Calculated properties

Holes in AlGa₃O₆ (P1̄, No. 2) was studied in r2SCAN + SOC, where its absolute Seebeck coefficient S(T = 600 K) at doping level N = 1e+18 cm⁻³ equals 807 uV/K, its absolute Seebeck coefficient S(T = 600 K) at doping level N = 1e+19 cm⁻³ equals 609 uV/K, its absolute Seebeck coefficient S(T = 600 K) at doping level N = 1e+20 cm⁻³ equals 410 uV/K and its absolute Seebeck coefficient S(T = 600 K) at doping level N = 1e+21 cm⁻³ equals 213 uV/K.
Holes in BiCo₂GaNb₂ (I4̄2d, No. 122) was studied in HSE06 + SOC, where its absolute Seebeck coefficient S(T = 600 K) at doping level N = 1e+18 cm⁻³ equals 699 uV/K, its absolute Seebeck coefficient S(T = 600 K) at doping level N = 1e+19 cm⁻³ equals 503 uV/K, its absolute Seebeck coefficient S(T = 600 K) at doping level N = 1e+20 cm⁻³ equals 318 uV/K and its absolute Seebeck coefficient S(T = 600 K) at doping level N = 1e+21 cm⁻³ equals 175 uV/K.